DFT results

1. Rb2CuVS4 (Fddd), holes: HSE06 + spin-orbit coupling maximum S²σ/τ at 300 K 19 ×10¹⁰ W/(m K² s), maximum S²σ/τ at 600 K 36 ×10¹⁰ W/(m K² s), maximum S²σ/τ at 900 K 49 ×10¹⁰ W/(m K² s)
2. CrN4Y2 (P21/m, monoclinic), valence-band holes: HSE06 + spin-orbit coupling maximum S²σ/τ at 300 K 11 ×10¹⁰ W/(m K² s), maximum S²σ/τ at 600 K 22 ×10¹⁰ W/(m K² s), maximum S²σ/τ at 900 K 28 ×10¹⁰ W/(m K² s)